{"compound": "Ba₂MgBi₂", "space_group": "Cmc2₁", "system": "(110) facet, t_film = 9.6 Å", "method": "r2SCAN", "electron affinity [eV]": 2.02}